Computed values

Crystal, Space group, Case, Functional, Remark, Result
extra Ni atom in amorphous phosphosilicate with eight Si per P, -, "in the +2 charge state, mean over the most stable site of each cell", DFT-r2SCAN, the glass is a bond-switching model, Bader charge of Ni 1.38 e; net spin moment 2 μB
bare Ni(111), -, "surface Ni atom (bonded to 9 Ni, and to Ti of the adsorbate; level with the adsorbate-free surface's top heavy atom; one of 2 alike) beside the adsorbed product of the step Ti(NMe2)4 → Ti(NMe2)3* + NMe2*, coverage 1.20 per nm²", r²SCAN on r²SCAN+rVV10 geometries, the product may have lower forms, "Bader charge of Ni (ground state) -0.09 e; Bader charge of Ni (with the core hole, counting its charge) 0.09 e; local spin moment of Ni (ground state) 0.67 μB; local spin moment of Ni (with the core hole) -0.03 μB; range of the initial-state Ni 2p3/2 shifts over the like atoms (highest less lowest) 0.22 eV"
an extra Ni atom in amorphous AlN, -, "charge +3, mean over cells' lowest sites", DFT-r2SCAN, a learned potential made the glass; charge or spin leaves the guest in some cells, Bader charge of Ni 0.83 e; net spin moment 1 μB
"hydroxylated monoclinic HfO2(-111), with 2.3 terminal OH and 2.3 bridging OH per nm²", -, "Ni atom (in C3NiO3; bonded to 3 C, and to O of the surface) of the adsorbed product of the step Ni(CO)4 → Ni(CO)3* + CO, coverage 0.76 per nm²", r²SCAN on r²SCAN+rVV10 geometries, the product may have lower forms, "Bader charge of Ni (ground state) 0.53 e; Bader charge of Ni (with the core hole, counting its charge) 0.65 e; adsorbate's gain of Bader electrons with the core hole (which overstates the charge transfer) 0.19"
Ta4N3, I4/mmm, "Ni on N's site, vacancy-ordered rock-salt structure, the lowest of the inequivalent sites", DFT-r2SCAN, -, Bader charge of Ni -1.50 e; magnetic moment of Ni 0 μB; relaxation volume 9.6 Å³; shortest Ni-Ta distance 2.32 Å